First-principles data

compound, symmetry, system, functional, remark, result
tetragonal CaYPd₅Ge₂, "P4/mmm, tetragonal", "substitutional As on the Ge site, substituted fraction x = 1/8", hybrid DFT (HSE06), -, density of states within about 0.4 eV of the Fermi level 0.361 states/eV per atom
tetragonal Y₄Pt₄GaSn, "P4/m, tetragonal", -, PET-OMAD-S (machine-learned potential), -, formation energy -1.08 eV/atom
La2Zn5Sn, P21/m, "Ca substituting for La (15-fold site), 1 in 8", r2SCAN+rVV10, -, substitution energy 0.69 eV
ordered WS₁.₄Se₀.₆, -, "substitutional Sb on the S site (site 3 of 7) in a sheet, substituted fraction x = 1/14", HISS, -, computed widest gap near the Fermi level 1.770 eV; computed gap between filled and empty levels 0.518 eV; net spin moment of the cell 1 μB; largest spin moment on one atom 0.215 μB
tetragonal MgCo₂Sn, "P4/mmm, tetragonal", "substitutional Ga on the Sn site, substituted fraction x = 1/8", DFT (r2SCAN), doubtful, density of states within about 0.4 eV of the Fermi level 0.536 states/eV per atom; spin polarisation near the Fermi level 12.70 %; net spin moment of the cell 2.149 μB; largest spin moment on one atom 1.056 μB
rhombohedral ordered Cd₀.₂₅Zn₀.₇₅Te, "R3m, rhombohedral", -, DFT (r2SCAN), -, lattice constant a 4.394 Å; lattice constant c 43.31 Å
trigonal FrAu₃Se₂, "P3̄m1, trigonal", "substitutional S on the Se site, substituted fraction x = 1/12", DFT (PBEsol), -, substitution energy -0.18 eV
cubic Sc₆In₂N (111) surface, "Fm3̄m, cubic", film 15.4 angstroms in thickness, DFT (r2SCAN), -, computed band gap 0.00 eV
orthorhombic TaMoSi (010) surface, "Ima2, orthorhombic", film 12.0 angstroms in thickness, HISS, -, work function 3.78 eV
hexagonal Ca₃As₂P, "P6̄2m, hexagonal", -, BEEF-vdW, doubtful: it includes the strain energy of another functional's geometry, formation energy -1.10 eV/atom
InSb-IV, "Cmcm, orthorhombic", "substitutional Te on the In site (site 2 of 2), substituted fraction x = 1/12", DFT (PBEsol), -, density of states within about 0.4 eV of the Fermi level 0.436 states/eV per atom
Cd3Zn2S5, Imm2, "(100) surface, 4.0 Å film", DFT (PBEsol), -, computed smallest direct gap 2.298 eV
ZrTiAg, -, "(100) surface slab, roughly 9 angstroms thick", DFT (LDA), -, density of states within about 0.2 eV of the Fermi level 1.233 states/eV per atom
monoclinic SnSi₃CGe₃, "Pm, monoclinic", -, hybrid DFT (HSE06), -, density of states within about 0.4 eV of the Fermi level 0.041 states/eV per atom
monoclinic FeCoP₄, "P2/m, monoclinic", -, DFT (PBEsol), -, density of states within about 0.4 eV of the Fermi level 0.355 states/eV per atom; spin polarisation near the Fermi level 8.89 %; largest spin moment on one atom 0.134 μB
tetragonal PdCu₂ (001) surface, "I4/mmm, tetragonal", film 8.9 angstroms in thickness, DFT (r2SCAN), -, work function 4.41 eV
rhombohedral Si₃C, "R3, rhombohedral", "substitutional B on the C site (site 3 of 3), substituted fraction x = 1/12", TASK, doubtful, net spin moment of the cell 0.500 μB; largest spin moment on one atom 0.017 μB
trigonal Pd₂NiTe₆, "P3̄1m, trigonal", -, r2SCAN+rVV10, -, formation energy -0.31 eV/atom
monoclinic Pd₂Au₅Hg₂, "C2/m, monoclinic", -, DFT (LDA), -, density of states within about 0.4 eV of the Fermi level 0.336 states/eV per atom
rhombohedral Ti₆NO, "R3̄, rhombohedral", "substitutional C on the O site, substituted fraction x = 1/4", DFT (r2SCAN), -, density of states within about 0.4 eV of the Fermi level 0.682 states/eV per atom
RuPtNi2Al2, P4mm, "(110) surface, 3.9 Å film", r2SCAN+rVV10, -, work function 4.95 eV
Mn4FeGe3, P-31m, "neutral Ge vacancy, 32-atom cell", DFT (PBEsol), -, density of states within about 0.4 eV of the Fermi level 0.761 states/eV per atom; spin polarisation near the Fermi level -18.87 %; net spin moment of the cell 50 μB; largest spin moment on one atom 3.284 μB
cubic YCd₁₅Se₁₆, "Im3̄m, cubic", -, HSE12s, -, density of states within about 0.4 eV of the Fermi level 0.062 states/eV per atom
orthorhombic Nb₈Ir (010) surface, "Fmmm, orthorhombic", film 9.7 angstroms in thickness, HSEsol, doubtful: it includes the strain energy of another functional's geometry, surface energy 3.07 J/m2